First-principles data

Q: What does HSE give for a neutral H interstitial defect (H_i) in Al4RuNbTi2 (Pmmm) (32-atom cell, from the pure elements) (remark: doubtful: it includes the strain energy of another functional's geometry)?
A: The formation energy E_f is 0.10 eV.

Task: estimate the r²SCAN result for a neutral Ga-on-Ru antisite (Ga_Ru) in Ga3PtRu2 (P4/mmm) (24-atom cell, from the pure elements).
Answer: formation energy E_f 1.36 eV